| Compound | Symmetry | System | Theory | Remark | Surface energy σ [J m-2] | experiment |
|---|---|---|---|---|---|---|
| Ca2SbCl | P3m1 | (11-20) surface, 6.9 Å film | DFT-PBEsol | - | 0.5 | - |
| (11-20) Al3As2Sb surface | P3m1 | thickness t = 8.3 Å | DFT-PBE | - | 0.6 | - |
| (11-20) ScTlS2 surface | P63/mmc | thickness t = 3.7 Å | DFT-PBEsol | - | 0.5 | - |
| (11-20) ferroelectric LiNbO3 surface | - | thickness t = 10.4 Å | PW91 | doubtful: it includes the strain energy of another functional's geometry | 0.9 | - |
| (010) AlBP2 surface | Cm | thickness t = 8.3 Å | WC | doubtful: it includes the strain energy of another functional's geometry | 0.8 | - |
| (10-10) Ta2TiC3 surface | P-3m1 | thickness t = 8.1 Å | DFT-PBEsol | - | 4.1 | - |
| (110) LiF surface | Fm-3m | thickness t = 7.2 Å | DFT-PBE | - | 0.8 | LiF (Fm-3m): surface energy = 0.34 J/m² (experimental) |
| (11-20) ZnSiN2 surface | R3m | thickness t = 7.6 Å | DFT-PBE | doubtful: it includes the strain energy of another functional's geometry | 1.0 | - |
| (001) C11b CuZr2 surface | - | thickness t = 5.5 Å | EAM (force field) | - | 1.3 | - |
| (010) Ta2NbCN2 surface | Amm2 | thickness t = 9.2 Å | PET-MAD-S 1.6 (machine-learned potential) | - | 3.2 | - |
| (010) Al2GeSiO7 surface | Cm | thickness t = 3.9 Å | rigid-ion Morse (force field) | - | 2.7 | - |
| (110) chalcopyrite CuInS2 surface | I-42d | thickness t = 3.9 Å | PET-OMat-S (machine-learned potential) | - | 0.3 | - |
| (100) MnP-type CrP surface | - | thickness t = 7.9 Å | DFT (r2SCAN) | doubtful: it includes the strain energy of another functional's geometry | 2.7 | - |
| Ti2ReRu | Fm-3m | (110) surface, 8.8 Å film | PET-OMat-S (machine-learned potential) | - | 2.6 | - |
| (010) Au2Ag surface | Immm | thickness t = 6.1 Å | EAM (force field) | - | 1.0 | - |
| zinc-blende ZnS | F-43m | (110) surface, 9.6 Å film | revPBE+D3 | doubtful: it includes the strain energy of another functional's geometry | 0.7 | - |